Fe4SeTe3 in Amm2, sheet, 1 layer by LDA (remark: doubtful) => DOS within ~0.2 eV of E_F 0.679 states/eV per atom, spin polarization near the Fermi level -33.85 %
ZrTiSi2 in Pmc21, (010) surface, 5.1 Å film by BLYP => DOS within ~0.2 eV of E_F 1.174 states/eV per atom